DFT (r2SCAN) gives a Cu-for-Co substitution in L21 MnCo2Sn (1 in 16) a substitution energy E_sub of 0.1 eV.
LAK gives Bi substituting for Nb (12-fold site) in Nb5Te4 in I4/m (1 in 15) (remark: doubtful: it includes the strain energy of another functional's geometry) a substitution energy E_sub of 2.3 eV.
revTPSS predicts that a Ti-for-Si substitution in β-MoSi2 (1 in 18) (remark: doubtful: it includes the strain energy of another functional's geometry) has a substitution energy E_sub of 0.8 eV.
r²SCAN+rVV10 gives a Mn-for-Ti substitution in 1T-TiSe2 (1 in 9) a substitution energy E_sub of 2.0 eV.